Computed values

According to r2SCAN+rVV10, a L10 MnPt(101)/tetragonal MgF2(101) stack has a minimum atom–atom distance between film and substrate of 2.09 Å and a dipole-induced potential shift at the interface of 0.530 eV.

At the r²SCAN level, cobalt copper germanide (Co2CuGe2) in P-6m2 shows a shear modulus of 56 GPa and an E-modulus of 148 GPa.

According to r2SCAN+rVV10, a TaN(10-10) [P-62m]/tetragonal Nb5Si3(101) stack has a work of separation W_sep of 4.95 J m⁻², a minimum atom–atom distance between film and substrate of 2.12 Å and a junction contact potential of -0.116 eV.

At the r2SCAN with HSE06 band edges level, the CdSe(10-10)–Ag interface (remark: this method failed a lab check: a barrier's change between two contacts on one III–V crystal; this method failed a lab check: a barrier's change between two nitrides or other such compounds on Si or Ge) shows an electron Schottky barrier of 0.0219 eV and a hole Schottky barrier of 1.39 eV. Experiment gives Ag on CdSe a Schottky barrier for electrons of 0.43 eV (vacuum-cleaved, photoresponse).

According to r2SCAN+rVV10, a SiC(110) [F-43m]/cubic ScPdSb(110) stack has a work of separation W_sep of 2.28 J m⁻², a minimum atom–atom distance between film and substrate of 2.21 Å and a dipole-induced potential shift at the interface of 1.10 eV.

According to r2SCAN+rVV10 with HSE06 band edges, tetragonal AgIn5Se8(001) contacted by cubic ScSb(100) (remark: this method failed a lab check: a barrier's change between two metals on one substrate) has an electron Schottky barrier of -0.331 eV and a hole Schottky barrier of 1.51 eV.

According to r2SCAN+rVV10 with HSE06 band edges, I-42d ZnGeP2(100) on Fm-3m KBr(100), fit 2 has a valence band step from the substrate to the film of 1.33 eV and a conduction band step from the substrate to the film of -2.32 eV.

According to r2SCAN+rVV10 with HSE06 band edges, cubic ZnSe(110) contacted by rhombohedral LiPb(01-12) (remark: this method failed a lab check: a barrier's change between two metals on one substrate) has an electron Schottky barrier of 0.652 eV and a hole Schottky barrier of 1.69 eV.

According to r²SCAN, the Mn3Ba–amorphous Al2O3 interface (remark: a learned potential made the glass; this method failed a lab check: effective work function on HfO₂) has an EWF of 3.30 eV.

According to r2SCAN+rVV10 with HSE06 band edges, Ni(111) on a β-gallia-structured Al2O3(100) substrate has an electron Schottky barrier of 2.67 eV. When Ni on Al2O3 is measured, the Schottky barrier for electrons is 3.5 eV (approximate, MOCVD film on GaN, reverse bias -1 V, thermal I-V activation energy).

According to r²SCAN, the (110) facet of Ti-W compound Ti8W7 in P4_2/mnm has a surface formation energy of 2.63 J m⁻².

According to r2SCAN+rVV10, P63/mmc Mg(10-10) on Pn-3m Cu2O(111) has a minimum atom–atom distance between film and substrate of 2.08 Å and a dipole-induced potential shift at the interface of -0.391 eV.

According to r2SCAN+rVV10 with HSE06 band edges, AlOCl on Mo0.5W0.5S2 has a conduction band step from the bottom layer to the top layer of 2.63 eV.

At the r2SCAN+rVV10 with HSE06 band edges level, a trigonal CuScS2(11-20)/orthorhombic RuSb2(010) heterostructure shows a valence band step from the substrate to the film of -0.359 eV and a conduction band step from the substrate to the film of 0.968 eV.

According to HSE06, hafnium tin oxide (Hf3SnO8) in P2 has a computed direct band gap of 5.63 eV and a computed Eg (with SOC) of 5.51 eV.

According to HSE06 + spin-orbit coupling, an In0.375Ga0.625As0.8125Sb0.1875/Al0.1875Ga0.8125As0.5Sb0.5 heterostructure on GaAs0.625Sb0.375(110) has a conduction band step from the first layer to the second layer of 0.535 eV, a valence band step from the second layer to the first layer of -0.0711 eV, a computed Eg(first layer) of 0.573 eV and a computed Eg(second layer) of 1.04 eV.

According to r2SCAN+rVV10, a tetragonal Mo5Ge3(110)/cubic HfO2(110) stack (remark: this method failed a lab check: work of separation) has a work of separation W_sep of 1.83 J m⁻².

According to r2SCAN+rVV10, a trigonal SnS2(0001)/rhombohedral BaSnF6(11-20) stack has a work of separation W_sep of 0.209 J m⁻², a minimum atom–atom distance between film and substrate of 2.97 Å and a dipole-induced potential shift at the interface of -0.0269 eV.

At the r2SCAN+rVV10 level, a tetragonal TiAl3(001)/chalcopyrite AgInTe2(110) stack (remark: this method failed a lab check: work of separation) shows a work of separation W_sep of 1.63 J m⁻².

At the r2SCAN+rVV10 level, the phosphorene monolayer/WSi2(110) interface shows an unrelaxed W_sep of 1.86 J m⁻², a vertical separation dz at the interface of 2.47 Å, a work function Φ of the contact of 4.27 eV and a vacuum-level shift ΔE_vac upon sheet adsorption of 0.275 eV.

At the HSE06 + spin-orbit coupling level, an InxAl1−xP (x = 0.5625)/AlAs heterostructure on AlAs(110) shows a conduction band step from the first layer to the second layer of -0.00277 eV, a valence band step from the second layer to the first layer of -0.140 eV, a computed Eg(first layer) of 2.13 eV and a computed Eg(second layer) of 1.99 eV.

At the r²SCAN level, barium scandium telluride (BaSc2Te4) in Pnma shows a magnetic moment per atom of 0.00 μ_B/atom.

At the r2SCAN+rVV10 level, a 1T-PdTe2(0001)/zinc-blende BeTe(110) stack shows a minimum atom–atom distance between film and substrate of 2.70 Å and a dipole-induced potential shift at the interface of 0.104 eV.

At the r2SCAN+rVV10 level, a hexagonal TaSi2(0001)/orthorhombic BaMgF4(010) stack, lattice match 2 shows a minimum atom–atom distance between film and substrate of 2.19 Å and a dipole-induced potential shift at the interface of 1.44 eV.